Computed values

B3LYP-D4/C-PCM with no outer waters predicts that [Ge(H2PO4)2(OH)3]− in water (trigonal bipyramidal, singlet, ligand bound by 2 phosphoryl O, protonated at phosphoryl O ×4; ligand, in any protonation state: phosphate) has a highest harmonic wavenumber of 3784 cm-1.
DFT-r2SCAN predicts that diffusion of titanium along the Σ5 (310)[001] symmetrical tilt grain boundary in body-centered cubic tungsten (remark: this method missed its lab check) has an activation energy including any defect formation (along [001]) of 3.91 eV, an activation energy including any defect formation (along [1-30]) of 3.91 eV, an activation energy in the easiest direction minus the bulk's of -1.67 eV and an activation energy in the easiest direction minus the bulk's, plus the segregation energy of -1.58 eV.
DFT-r2SCAN predicts that wurtzite ZnS with Cd on 25% of the cation sites (stress-free, one quasi-random Zn36Cd12S48 cell, lowest unconstrained path found for polarization reversal in 48 formula units) (remark: not checked against measurements) has a switching barrier of 74.7 meV per formula unit.
DFT-HSE06 gives the V_{N}–Mg_{Al} complex in wurtzite aluminium nitride [#186] (charge +1, spin 1/2, about Cs symmetry, nucleus: Al with 4 N at 1.87 to 1.92 Å, 2.98 Å from the atom with the most spin, mean of 2 alike) (remark: the isotropic part lacks core polarization) a principal ²⁷Al hyperfine value (smallest in size) of 6.23 MHz, a principal ²⁷Al hyperfine value (middle in size) of 6.30 MHz and a principal ²⁷Al hyperfine value (largest in size) of 7.93 MHz.
RPBE//r2SCAN+rVV10 gives a neutral N atom on Si's site in clean 2×1 Si(001) with all top-layer sites occupied by phosphorus (in-plane supercell area 2.36 nm²) (remark: r2SCAN+rVV10 missed its lab check; includes a rearrangement of the surface; the dopant has lost some of that site's bonds) a segregation energy from the ninth atomic layer to the second atomic layer (negative if favourable) of -0.03 eV and a segregation energy from the ninth atomic layer to the third atomic layer (between the dimer rows) (negative if favourable) of 0.28 eV.
DFT-HSE06 gives Ti on Ga's site in zinc-blende GaP [F-43m] (charge 0, spin 1/2, about D2 symmetry, nucleus: P with 4 Ga at 2.36 Å, 5.95 Å from the atom with the most spin, mean of 4 alike) a net spin on the atom (in its Voronoi cell) of 0.001 electrons.
LAK on r2SCAN geometries predicts that an O atom (bonded to 2 In and 1 Zn; 3.60 Å from the defect) at interstitial H (charge -1; as a hydroxyl; nearest metals In at 2.5 Å, In at 2.5 Å, Zn at 2.5 Å, In at 2.8 Å and In at 3.0 Å) in In-Ga-Zn oxide (amorphous, 4:1:1 metal atomic ratio) (remark: such values missed their lab check; a learned potential made the glass; metals trap two of the electrons, and in HSE06 such forms are almost never as stable as charge +1; includes a lasting rearrangement of the glass; the sign means little, as η is near 1) has a quadrupole coupling C_Q of ¹⁷O of -5.11 MHz.
DFT-r2SCAN predicts that the Hf_{Nb} defect in niobium subnitride (Nb2N) [#162] has a Bader charge of Hf of 1.38 e, a magnetic moment of Hf of 0 μB, a relaxation volume of 2.2 Å³ and a shortest Hf-N distance of 2.19 Å.
PBEsol ΔSCF on r2SCAN+rVV10 geometries gives a Si atom (in Cl3Si; bonded to 3 Cl, and to C of the surface) of reacted SiCl4 (split into Cl3Si (on C) and Cl (on C)) on unpassivated diamond (100) 2×1 with symmetric dimers (0.99 nm⁻² coverage) (remark: not checked against measurements; other products may be lower) a core-level Si 2p3/2 binding-energy shift (relative to Si bonded to 4 Cl in gaseous SiCl4) of -1.75 eV.
rev-vdW-DF2//r2SCAN+rVV10 predicts that the reaction P(SiH3)3(g) → P(SiH3)2* + SiH3* (dissociative adsorption; the two halves go to facing atoms of two dimer rows) at whichever two nearby dimer atoms give the lowest path (bare Ge and bare Ge) on clean Ge(001)-(2×1) (in-plane supercell area 2.56 nm²) (remark: not checked against measurements) has an adsorption energy before reaction (negative if bound) of -1.25 eV, a reaction energy (from the separated reactants to the product) of -1.28 eV and a reaction energy (from the separated reactants to the product, at the best site found) of -1.82 eV.
PBEsol (partly with r2SCAN force constants) + T-matrix and Boltzmann transport predicts that the Fe_{i} defect in m-hafnium(IV) oxide (defects with charge +2 and 2 unpaired electrons, no phonon scattering by free carriers, mean over crystal directions) (remark: the same calculation in r2SCAN missed its lab check on dopants that give free carriers; the defect's scattering is probably a little low; leaves out scattering by the defect's spin or reorientation; the host's anharmonic force constants fit less well than usual; sensitive to a small gap between the defect's levels) has a lattice thermal conductivity at 300 K (1e17 defects/cm³) of 13.1 W/(m K), a lattice thermal conductivity at 300 K (1e18 defects/cm³) of 13.1 W/(m K), a lattice thermal conductivity at 300 K (1e19 defects/cm³) of 12.8 W/(m K), a lattice thermal conductivity at 300 K (1e20 defects/cm³) of 10.9 W/(m K) and a lattice thermal conductivity at 300 K (1e21 defects/cm³) of 5.97 W/(m K).
r2SCAN-D4//ωB97X-D3(BJ) predicts that the product complex of the gas-phase protolysis Ir(Me-amd)(CO)2 + HCOOH → Ir(HCOO)(CO)2 + HMe-amd (singlet; HMe-amd: N,N'-dimethylacetamidine, Me-amd: N,N'-dimethylacetamidinate) (remark: not checked against measurements) has an enthalpy at 298 K relative to the separated reactants of -95.5 kJ/mol.
DFT-r2SCAN gives Pd at the coincidence interface of Rh(111) with O-terminated α-quartz SiO2(0001) (one solute atom per 0.81 nm², matched at 13:4 surface cells, rotated by 13.9°, SiO2 strained by -1.5% and -1.5%) (remark: not checked against measurements; an idealized interface, with no sites tried inside the SiO2) a segregation energy from a substitutional site in bulk Rh (negative if bound) (most stable site) of -0.53 eV.
DFT-PBEsol predicts that an isolated Fe adatom at the B-type step (triangular microfacet) on Au(111) (remark: the same calculation in r2SCAN+rVV10 missed its lab check on barriers) has a hopping barrier on the upper terrace of 0.078 eV, a hopping barrier along the step's foot of 0.418 eV, a barrier for descending the step by a hop, from its upper edge of 0.579 eV, a Ehrlich-Schwoebel barrier by a hop (descent saddle less terrace saddle) of 0.423 eV, a barrier for descending the step by exchange, from its upper edge of 0.073 eV and a Ehrlich-Schwoebel barrier by exchange (descent saddle less terrace saddle) of -0.083 eV.
LAK on r2SCAN geometries predicts that an In atom (bonded to 6 O; 3.69 Å from the defect) at interstitial H (charge +1; as a hydroxyl; nearest metals In at 2.6 Å, Ga at 2.6 Å, In at 2.7 Å, In at 3.1 Å and In at 3.2 Å) in amorphous In-Ga-Zn oxide (In:Ga:Zn = 2:1:3) (remark: such values missed their lab check, which had only other elements; a learned potential made the glass; includes a lasting rearrangement of the glass) has a quadrupole coupling C_Q of ¹¹⁵In of 130 MHz.
ωB97M-V//r2SCAN+rVV10 predicts that C2H4 on α-cristobalite SiO2(101) with 4.9 F/nm² (0.61 intact molecules per nm²) (remark: not checked against measurements) has an adsorption energy (negative if bound) of -0.26 eV.